W₂N₃H in #194
functional: HSE06 with spin-orbit coupling
band gap by HSE06 with spin-orbit coupling: 0.00 eV
topological band gap by HSE06: 0.00 eV

Li₂Ga₂Te₃S in #5
functional: r²SCAN
density: 4.33 g/cm³
energy above competing phases: 19 meV/atom
cohesive energy: 3.16 eV/atom

NbZnSb in #129
functional: r2SCAN+rVV10
formation energy: -0.01 eV/atom

Lu₃Ta₂N₅ in #166
functional: HSE
computed band gap: 0.00 eV

LiMoBeB3 in Pmm2
functional: r²SCAN
formation energy: -0.16 eV/atom

LiSrBi₂Br in #59
functional: r2SCAN+rVV10
computed band gap: 0.00 eV

Sr3GeO in Pnma
functional: Boltzmann equation in r2SCAN+rVV10
mean lattice thermal conductivity at 300 K by the Boltzmann equation in r2SCAN: 1.97 W/(m K)
lattice thermal conductivity in its worst direction at 300 K by the Boltzmann equation in r2SCAN: 1.88 W/(m K)
ratio of the best direction's lattice thermal conductivity to the worst's at 300 K by the Boltzmann equation in r2SCAN: 1.10

ordered Ga₀.₅Al₀.₅Se in #160
functional: r2SCAN+rVV10, averaged at 300 K
mean hole mass: 0.46 mₑ

RhZn₂ in #63
functional: r²SCAN
density: 9.62 g/cm³
energy above competing phases: -4 meV/atom
cohesive energy: 3.22 eV/atom
states at Fermi level: 0.21 per eV per atom

Na₅Li₃Nb₈O₂₄ in #146
functional: evGW0 from r2SCAN
least direct gap by evGW0: 5.32 eV

Nb5Si3C in P63/mcm
functional: r²SCAN
formation energy: -0.72 eV/atom

PbSiO₄ in #141
functional: DD-r2SCANH with spin-orbit coupling
computed band gap: 2.64 eV